Crystal	Symmetry	Method	Remark	Result
Al<sub>2</sub>VTi	I4/mmm	MS2	-	near-Fermi-level density of states (DOS, window half-width ≈ 0.2 eV) 0.626 states/eV per atom; ⟨v<sub>F</sub>⟩ 3.636 10⁵ m/s
AuCa<sub>2</sub>P	R3m	PET-OMAD-S (machine-learned potential)	-	average volume per atom 25.8 Å^3/atom
Al<sub>3</sub>Ru<sub>4</sub>Ge	Im-3m	RPA@r2SCAN	-	E<sub>form</sub> -0.59 eV atom⁻¹
Mn<sub>3</sub>Hg<sub>3</sub>Se<sub>4</sub>Te<sub>2</sub>	P3m1	r2SCAN+rVV10	not the ground state	average volume per atom 29.1 Å^3/atom